formula & symmetry & system & method & remark & principal ¹⁹F hyperfine value (smallest in size) [MHz] & principal ¹⁹F hyperfine value (middle in size) [MHz] & principal ¹⁹F hyperfine value (largest in size) [MHz] & core-polarization part of the isotropic ¹⁹F hyperfine coupling [MHz] \\
\hline
cubic Y2O3 & Ia-3 & F on O's site next to Ge on Y's site, charge -1, spin 1/2, on the Y site with 6 O at a mean 2.28 Å, about C1 symmetry, nucleus: F with 3 Y at 2.20 to 2.38 Å, part of the defect, 2.93 Å from the atom with the most spin & HSE & in a test radical the isotropic part was over 25% off the all-electron value & -21.3 & -27.2 & -36.2 & 1.77 \\
hafnium orthosilicate & I4_1/amd & fluorine incorporated on the oxygen sublattice neighboring phosphorus incorporated on the silicon sublattice, charge +1, spin 1/2, about Cs symmetry, nucleus: F with 2 Hf at 2.08 to 2.22 Å and 1 O at 2.38 Å, part of the defect, 2.62 Å from the atom with the most spin & HSE & this charge is never the stable one; in a test radical the isotropic part was over 25% off the all-electron value & -1.79 & -1.94 & 4.44 & -0.11 \\